Simulation summary

Q: What does DFT-PBE give for ScAuGa (#186) (-1.6% (0001) biaxial strain)?
A: The volume is 18.4 Å³ per atom.

Task: estimate the PET-OMat-S (machine-learned potential) result for GeSnSSe (#38) (P = 6 GPa).
Answer: volume 21.2 Å³ per atom

Q: What does GLLB-SC give for Sc4Ga3BN8 (#6) (P = 1.5 GPa)?
A: The hole mass (harmonic mean over directions) is 1.250 m_e.

Task: estimate the DFT-PBEsol result for LiAgF2 (Cm) (-0.8% uniaxial strain along [100]).
Answer: theoretical band gap 0.85 eV

Task: estimate the DFT-r2SCAN result for V3Mn3Tl4O12 (#22).
Answer: magnetic moment 0.29 μB per atom

Q: What does DFT-PBE give for NbSiC2 (R3m) (+1.5% uniaxial strain along [1-100], other dimensions held)?
A: The density of states within about 0.2 eV of the Fermi level is 0.445 states/eV per atom and the mean Fermi velocity is 3.502 10⁵ m/s.

Q: What does DFT-PBEsol give for TaNbO5 (#26) (-3% strain applied along the [100] axis)?
A: The electron effective mass is 0.63 electron masses.

Q: What does DFT-PBEsol give for YSc (P-6m2) (+1.2% biaxial strain in the (0001) plane)?
A: The lowest optical phonon at the zone centre (negative if imaginary) is 116.3 cm⁻¹.

Task: estimate the PW91 result for Ta3AlC2 MAX phase (+2.4% (10-10) biaxial strain).
Answer: theoretical band gap 0.00 eV

Q: What does DFT-PBE give for NbNiSi (Pnma)?
A: The volume is 13.7 Å³ per atom.

Task: estimate the DFT-PBE result for zincblende Sn0.5Ge0.5.
Answer: shear modulus (Hill average) 28.83 GPa, Young's modulus (Hill average) 71.02 GPa, elastic constant C11 72.24 GPa and elastic constant C44 35.55 GPa

Task: estimate the rev-vdW-DF2 result for HfMoS4 (P-6m2).
Answer: formation energy -1.27 eV per atom

Task: estimate the DFT-PBEsol result for Ga5AlP6 (C222) (-2.4% biaxial strain in the (001) plane).
Answer: volume 19.6 Å³ per atom

Task: estimate the r²SCAN+rVV10 result for Ga3AlN4 (Cm).
Answer: electron effective mass 0.22 electron masses

Q: What does LAK give for PbSnSSe (#160) (remark: doubtful: it relaxed to a cell whose proportions differ from the given one's by over 8%)?
A: The theoretical band gap is 1.13 eV.

Q: What does DFT-r2SCAN give for Ba3ZrTi2O9 (#123)?
A: The theoretical smallest direct gap is 2.353 eV.